Task: estimate the r²SCAN result for double perovskite LiSr$_{2}$ReO$_{6}$ (Fm$\bar{3}$m).
Answer: energy above hull 7 meV/atom, cohesive energy 5.55 eV/atom, density 6.38 g/cm³ and formation energy with spin-orbit coupling -2.565 eV/atom

Q: What does r2SCAN+U give for RbRa$_{2}$Fe$_{2}$F$_{9}$ (P1)?
A: The energy above hull is 6 meV/atom, the density is 6.20 g/cm³ and the formation energy with spin-orbit coupling is -3.291 eV/atom.

Task: estimate the r2SCAN+U+rVV10 result for CuNpCl5 (C2/c).
Answer: energy above hull 48 meV/atom, density 4.04 g/cm³ and formation energy with spin-orbit coupling -1.669 eV/atom

Task: estimate the r²SCAN result for KNpV$_{2}$O$_{8}$ (C2/m).
Answer: energy above hull 24 meV/atom, cohesive energy 5.85 eV/atom, density 3.98 g/cm³ and formation energy with spin-orbit coupling -2.755 eV/atom